First-principles data

Compound  Space group  Case  Method  Lower vibrational energy ħω of C perpendicular to the migration path (host atoms fixed) [meV]  Higher vibrational energy ħω of C perpendicular to the migration path (host atoms fixed) [meV]
AuAl2 (purple plague)  No. 225  C hopping between interstitial positions, at the highest saddle for diffusion in three dimensions, C next to 2 Al and 1 Au  DFT-r2SCAN  42  90